Simulation summary

| Formula | Space group | System | Theory | Remark | Result |
|---|---|---|---|---|---|
| Ni2Si | Pnma | Zn on Ni's site, the lowest of the inequivalent sites | r2SCAN meta-GGA | - | Bader charge of Zn 0.36 e; magnetic moment of Zn 0 μB; relaxation volume 4.0 Å³; shortest Zn-Ni distance 2.45 Å; shortest Zn-Si distance 2.48 Å |
| Zn_i in amorphous Zr2Al2O7 | - | charge: +2, configurational average over supercells | r2SCAN meta-GGA | a learned potential made the glass | Bader charge of Zn (at the transition state of migration) 1.31 e; net spin moment (at the transition state of migration) 0.0 μB; distance from Zn to its nearest atom (at the transition state of migration) 1.90 Å; strain energy of the glass (at the transition state of migration) 3.11 eV |